Computed values

With PET-OMat-S (machine-learned potential), we obtain for cubic Pd3Ge [Pm-3m] a v_L (polycrystal) of 4.791 km/s, a transverse sound velocity v_t of the polycrystalline aggregate of 2.315 km/s and a θ_D from elastic constants of 312.8 K.

With RPBE, we obtain for Ca2HfSnO6 [Amm2] (remark: doubtful) a hole effective mass (harmonic mean over directions) of 1.681 m₀.

Calculations on HfC [P63/mmc] with WC yield a cell volume per atom of 14.6 Å³/atom.

Calculations on tetragonal Ta2CuLaO7 [I-4m2] with SevenNet-l3i5 (machine-learned potential) (remark: without LO-TO splitting) yield a highest optical phonon frequency at Γ of 817 1/cm.